Compound & Case & Theory & Remark & Result \\
\hline
gas-phase reaction SiCl3(hmds) → SiCl3 + hmds & hmds: bis(trimethylsilyl)amido & CCSD(T)//PBE0-D3(BJ) & not checked against measurements & bond dissociation enthalpy at 298 K 476.3 kJ/mol \\
the gas-phase reaction Pd(thd)2 → Pd(thd) + thd & thd: 2,2,6,6-tetramethyl-3,5-heptanedionato & PBE0-D3(BJ) & not checked against measurements & bond dissociation enthalpy at 298 K 351.5 kJ/mol; reaction entropy at 298 K and 1 bar 259 J/(mol K) \\
the gas-phase reaction P(tBu)3 → P(tBu)2 + tBu & - & ωB97M(2)//PBE0-D3(BJ) & - & bond dissociation enthalpy at 298 K 234.6 kJ/mol \\
the gas-phase reaction Si(GeH3)F3 → SiF3 + GeH3 & - & CCSD(T)//PBE0-D3(BJ) & - & bond dissociation enthalpy at 298 K 333.1 kJ/mol \\
gas-phase reaction ScCl3(AsH3) → ScCl3 + AsH3 & - & PBE0-D3(BJ) & not checked against measurements & bond dissociation enthalpy at 298 K 78.5 kJ/mol; reaction entropy at 298 K and 1 bar 135 J/(mol K) \\
gas-phase reaction Zr(SiMe3)4 → Zr(SiMe3)3 + SiMe3 & - & PBE0-D3(BJ) & not checked against measurements & bond dissociation enthalpy at 298 K 232.1 kJ/mol; reaction entropy at 298 K and 1 bar 183 J/(mol K) \\
gas-phase reaction Ge(CF3)4 → Ge(CF3)3 + CF3 & - & r²SCAN-D4//PBE0-D3(BJ) & - & bond dissociation enthalpy at 298 K 278.7 kJ/mol \\
the gas-phase reaction Cu(nacnac)(py) → Cu(nacnac) + pyridine & nacnac: N,N'-dimethyl-2,4-pentanediiminato, py: pyridine & ωB97M-V//PBE0-D3(BJ) & this method missed its lab check & bond dissociation enthalpy at 298 K 83.2 kJ/mol; Gibbs energy of reaction at 298 K and 1 bar 36 kJ/mol; Gibbs energy of reaction at 500 K and 1 bar 1 kJ/mol; Gibbs energy of reaction at 700 K and 1 bar -34 kJ/mol \\
gas-phase reaction Ni(CO)3(NH3) → Ni(CO)2(NH3) + CO & - & ωB97M-V//PBE0-D3(BJ) & this method missed its lab check; unsure, as CCSD(T) disagrees & bond dissociation enthalpy at 298 K 91.8 kJ/mol; Gibbs energy of reaction at 298 K and 1 bar 43 kJ/mol; Gibbs energy of reaction at 500 K and 1 bar 9 kJ/mol; Gibbs energy of reaction at 700 K and 1 bar -25 kJ/mol \\
gas-phase reaction AlH3(NMe3) → AlH3 + NMe3 & - & ωB97M(2)//PBE0-D3(BJ) & this method missed its lab check & bond dissociation enthalpy at 298 K 137.0 kJ/mol \\
gas-phase reaction SeMe(nPr) → SeMe + nPr & - & CCSD(T)//PBE0-D3(BJ) & - & bond dissociation enthalpy at 298 K 260.0 kJ/mol \\
gas-phase reaction ReCp(CO)2(thf) → ReCp(CO)2 + THF & thf: tetrahydrofuran & PBE0-D3(BJ) & not checked against measurements & bond dissociation enthalpy at 298 K 121.6 kJ/mol; reaction entropy at 298 K and 1 bar 171 J/(mol K) \\
gas-phase reaction Se(NEtMe)2 → Se(NEtMe) + NEtMe & - & r²SCAN-D4//PBE0-D3(BJ) & not checked against measurements & bond dissociation enthalpy at 298 K 149.4 kJ/mol \\
the gas-phase reaction Zr(OH)2 → Zr(OH) + OH & - & r²SCAN-D4//PBE0-D3(BJ) & not checked against measurements; a ground state's spin is unsure & bond dissociation enthalpy at 298 K 536.2 kJ/mol \\
the gas-phase reaction PH2(OEt) → PH2 + OEt & - & ωB97M(2)//PBE0-D3(BJ) & not checked against measurements & bond dissociation enthalpy at 298 K 338.0 kJ/mol \\
the gas-phase reaction Ga(iPr-amd)3 → Ga(iPr-amd)2 + iPr-amd & iPr-amd: N,N'-diisopropylacetamidinato & ωB97M-V//PBE0-D3(BJ) & not checked against measurements & bond dissociation enthalpy at 298 K 369.2 kJ/mol; Gibbs energy of reaction at 298 K and 1 bar 294 kJ/mol; Gibbs energy of reaction at 500 K and 1 bar 244 kJ/mol; Gibbs energy of reaction at 700 K and 1 bar 194 kJ/mol \\
gas-phase reaction SiF(OH)3 → SiF(OH)2 + OH & - & ωB97M(2)//PBE0-D3(BJ) & not checked against measurements & bond dissociation enthalpy at 298 K 575.5 kJ/mol \\
gas-phase reaction Mn(iPr-amd)2 → Mn(iPr-amd) + iPr-amd & iPr-amd: N,N'-diisopropylacetamidinato & ωB97M(2)//PBE0-D3(BJ) & not checked against measurements & bond dissociation enthalpy at 298 K 394.2 kJ/mol \\
gas-phase reaction Ni(vtms)(CO)3 → Ni(CO)3 + SiMe3(vinyl) & vtms: vinyltrimethylsilane & PBE0-D3(BJ) & this method missed its lab check & bond dissociation enthalpy at 298 K 77.9 kJ/mol; reaction entropy at 298 K and 1 bar 179 J/(mol K) \\
gas-phase reaction GeH3(OH) → GeH2(OH) + H & - & r²SCAN-D4//PBE0-D3(BJ) & - & bond dissociation enthalpy at 298 K 333.2 kJ/mol \\
gas-phase reaction VCl3Br → VCl3 + Br & - & CCSD(T)//PBE0-D3(BJ) & the program warned about an electronic state & bond dissociation enthalpy at 298 K 254.6 kJ/mol \\
the gas-phase reaction BMe2(OAc) → BMe2 + OAc & - & ωB97M(2)//PBE0-D3(BJ) & not checked against measurements & bond dissociation enthalpy at 298 K 564.3 kJ/mol \\
gas-phase reaction SiMe3(acac) → SiMe2(acac) + Me & acac: acetylacetonato & PBE0-D3(BJ) & - & bond dissociation enthalpy at 298 K 171.2 kJ/mol; reaction entropy at 298 K and 1 bar 136 J/(mol K) \\
gas-phase reaction Si(SiH3)(NMe2)3 → Si(SiH3)(NMe2)2 + NMe2 & - & PBE0-D3(BJ) & not checked against measurements & bond dissociation enthalpy at 298 K 365.3 kJ/mol; reaction entropy at 298 K and 1 bar 201 J/(mol K) \\